First-principles data

Within r²SCAN, thortveitite (scandium disilicate) (space group C2/m) is found to have an E_form of -3.48 eV per atom.
Within PET-OMat-S (machine-learned potential), CaZrSb (calcium zirconium antimonide) (space group P4/nmm) is found to have a B0 of 57 GPa.
CdMgSTe (space group Pmm2) (-2.25% biaxial strain in (100), no Poisson relaxation) was studied in LDA, where its strain energy per atom equals 10.32 meV per atom and its mean in-plane stress σ∥ (positive = tensile) equals -2.744 GPa.
Within WC, BaSrZnAl intermetallic (space group R3m) is found to have a DOS near EF (about ±0.2 eV) of 1.125 states/eV per atom and an average band velocity magnitude at EF of 2.323 10⁵ m/s.
Within GGA-PBEsol, AlBN2 (space group R3m) (remark: without LO-TO splitting) is found to have a maximum zone-center phonon frequency (no LO-TO splitting) of 1151 1/cm.
Within PBEsol+DMFT, CuFe2IO6 (space group R3) is found to have a calculated Eg of 2.92 eV.
Within r²SCAN, Mg2Sn2Se3Te (space group Cm) (using the Mg2Pb2Se3Te cell parameters) (remark: without LO-TO splitting) is found to have a maximum zone-center phonon frequency (no LO-TO splitting) of 243 1/cm.
Within HSE06, Pd2Mg3 intermetallic (space group P-3m1) (remark: without LO-TO splitting) is found to have a maximum zone-center phonon frequency (no LO-TO splitting) of 275 1/cm.
Within r²SCAN, LaPtSb (space group F-43m) (remark: without LO-TO splitting) is found to have a maximum zone-center phonon frequency (no LO-TO splitting) of 152 1/cm.
Within GGA-PBEsol, Ga4B2As3Sb3 (space group P3m1) (biaxially strained by +0.5% in the (0001) plane) is found to have a strain energy per atom of 0.455 meV per atom and a mean in-plane stress σ∥ (positive = tensile) of 0.666 GPa.
Within r²SCAN, Zr2InN (space group P63/mmc) is found to have a mean atomic volume of 17.5 A^3/atom.
Y3ScO (space group Pm-3m) was studied in HISS, where its wavenumber of the lowest-lying optical phonon at the Brillouin zone centre (negative if imaginary) equals 146.3 1/cm.
Within r²SCAN, BaIrF6 (space group R-3m) (+0.75% biaxial strain in the (11-20) plane) is found to have a unit-cell edge length a of 7.518 Å, a lattice constant c of 7.304 Å, a crystal density of 6.234 g/cm3, a mean NN distance of 2.046 Å, a minimum first-shell distance around Ba of 2.776 Å and a first-shell Ba bond distance (max.) of 2.896 Å.
Within r2SCAN+SOC, SrMgGa4 intermetallic (space group P6/mmm) is found to have an E_form of -0.36 eV per atom.
Within r²SCAN, GaAl2BP4 (space group R3m) (+2.4% biaxial strain in (0001), no Poisson relaxation) is found to have a mean NN distance of 2.246 Å, a minimum first-shell distance around Al of 2.352 Å and a first-shell Al bond distance (max.) of 2.388 Å.
LaSc4 intermetallic (space group I4/mmm) (+2.4% [001] uniaxial strain, lateral dimensions fixed) was studied in GGA-PBEsol, where its DOS near EF (about ±0.2 eV) equals 1.911 states/eV per atom.